With AMSET (on r²SCAN's bands), we obtain for monoclinic K3LaBi2Se6 in #12 (light: 520, lifetime: 1, gap: HSE06, bands: semilocal) an electron mobility in the cell of 4.7 cm² V⁻¹ s⁻¹ and a hole drift mobility in the PV cell of 4.9 cm² V⁻¹ s⁻¹.

Calculations on orthorhombic aluminium selenide in #64 (no spin) with r²SCAN+rVV10 yield a calculated Eg^dir of 2.65 eV. In the lab, Al2Se3 (defect wurtzite, P63mc) shows a band gap of 3.1 eV (300 K).

Calculations on orthorhombic PdTi2O6 in #65 with r²SCANh yield a formation enthalpy of -2.36 eV atom⁻¹.

With PBEsol, we obtain for Co3Cu5 in P4/mmm (remark: the magnetic order is undecided) a net spin moment of 0.60 μ_B/atom.

Calculations on triclinic CoSbF6 in #2 with r²SCAN+U+rVV10 yield a formation enthalpy of -2.39 eV atom⁻¹.

Calculations on trigonal LaSc3InN5 in #147 with r²SCAN yield a volume of 13.7 Å^3/atom.

With r²SCAN+rVV10, we obtain for orthorhombic VSBr in #59 a maximum on-site magnetic moment of 1.78 μ_B and a spontaneous magnetization of 0.35 T.

Calculations on Cu2ZnO4 in Fd-3m with r²SCAN+U yield a bulk elastic modulus of 184 GPa.

With r²SCAN, we obtain for hexagonal Mg4Co5Ru3 in #187 a ρ_calc of 6.75 g cm⁻³, a formation energy with respect to competing phases of 146 meV atom⁻¹, a cohesive energy of 4.04 eV atom⁻¹ and a DOS at the Fermi level of 0.83 per eV per atom.

With a test of r²SCAN+U's magnetic order (no splitting calculated), we obtain for GaV2O5 in P-1 (remark: not an altermagnet) a mean AM spin splitting at the HSE06 level of 0.000 eV.

With r²SCAN, we obtain for the (100) surface of FeZn in P4/mmm a work function Φ of 4.24 eV.

With r²SCAN+rVV10, we obtain for cubic Sr2HgIn in #225 an energy release (−ΔE) on reactive uptake of N2 of 3.20 eV per molecule.

Calculations on FeCoNi2Al2 in P-3m1 with r²SCAN yield a net spin moment of 0.00 μ_B/atom.

Calculations on orthorhombic NiMoO3 in #62 with r²SCAN+U yield a net spin moment of 0.00 μ_B/atom.

With r²SCAN, we obtain for a (111)-oriented monoclinic MoMnC surface in #14 a work function Φ of 3.91 eV.

With r²SCAN, we obtain for monoclinic YbZnCl5 in #12 a formation enthalpy of -1.91 eV atom⁻¹.